DFT results

| formula | case | method | remark | Hirshfeld magnetic moment of Au [Bohr magnetons] | total spin moment of the cell [Bohr magnetons] |
|---|---|---|---|---|---|
| isolated Au atom on defective free-standing ML 1T-PtSe2 (one V_Se, upper Se sublayer) | landing site for approach from below | r²SCAN+rVV10 | the spin state depends on the k-mesh | 0.17 | 1 |
| isolated Au atom on defective free-standing ML 1T-ZrS2 (one V_S, upper S sublayer) | TS for passing through the sheet | r²SCAN+rVV10 | the spin state depends on the k-mesh | 0.02 | 1 |